Crystal	Space group	System	Theory	Remark	Result	experimental value
trigonal Te4S	#154	temperature: 300, bands: hse06, carriers: electrons, doping: 19	AMSET without the carriers' screening of phonons (r2SCAN's bands fitted to HSE06's, with spin-orbit coupling)	-	μn at 300 K from AMSET 207 cm² V⁻¹ s⁻¹; second-best-axis μn at 300 K computed with AMSET 172 cm² V⁻¹ s⁻¹; Fröhlich scattering fraction for electrons in the impurity-free crystal at 300 K 82 %; intrinsic electron–polar-phonon scattering rate at 300 K 19.3 per ps; μe (n = 10¹⁹ cm⁻³, 300 K, AMSET) 156 cm² V⁻¹ s⁻¹; AMSET n-type conductivity at 300 K for n = 10¹⁹ cm⁻³ 250 S/cm	-
triclinic Al7O23P5	#1	-	DFT-r2SCAN	-	bulk modulus 32 GPa	-
Ca2BiScGe2O9	P21/c	temperature: 300	Boltzmann equation in PET-MAD, on a structure that the potential relaxed and DFT didn't	-	direction-averaged lattice thermal conductivity at 300 K from the phonon BTE with a machine-learning interatomic potential 1.21 W/mK; phonon thermal conductivity in the direction of highest conductivity at 300 K from Boltzmann transport calculations with an ML potential 1.23 W/mK; smallest principal value of the MLIP-based BTE lattice thermal conductivity tensor at 300 K 1.18 W/mK; κL,max/κL,min at 300 K (MLIP, BTE) 1.04; Tr(κL)/3 of the isotope-pure crystal at 300 K from the phonon Boltzmann equation with an ML interatomic potential 1.21 W/mK; avg. phonon linewidth/frequency (300 K, BTE, ML potential) 4.49 %	-
monoclinic praseodymium orthovanadate	#14	-	r2SCAN+U	-	density 5.20 g/cc; decomposition energy (negative if stable) 23 meV/atom	PrVO4 (I41/amd): density = 4820 kg/m³
trigonal Zn4Au3Rb3(10-10)	#164	-	DFT (LDA)	perhaps lowered by a distortion	surface energy per unit area 0.62 J/m²	-
hexagonal PdLiSb	#194	-	DFT-r2SCAN	-	net magnetization 0.00 μB/atom	-
monoclinic Mo4TaTiSc4C10	#10	-	DFT-r2SCAN	-	bulk modulus 262 GPa	-
tetragonal NbFePb2O6	#107	-	r2SCAN+U	-	volume per atom 13.5 Å^3/atom	-
trigonal W4Sn3S14	#149	ISPIN = 1	HSE06+D3	-	volume per atom 19.9 Å^3/atom	-
orthorhombic CoTiB	#63	-	PBEsol, Reuss's bound at 300 K	-	PBEsol Reuss bulk modulus KR at 300 K 211.8 GPa	-
tetragonal SnCa5Br4	#87	-	DFT-r2SCAN	-	net transport spin polarization along the majority-spin direction 0.00 %; smallest unscreened plasma frequency for any polarisation direction 2.82 eV; ħω_p (largest principal component) 3.36 eV; resistivity scaling figure of merit ρ0 × λ 25.9 10⁻¹⁶ Ω m²; (ρλ)_min (best transport axis) 20.7 10⁻¹⁶ Ω m²; ρ0λ along the worst transport axis 29.6 10⁻¹⁶ Ω m²	-
Sc2SiS	I41/amd	-	DFT-r2SCAN	-	net magnetization 0.00 μB/atom	-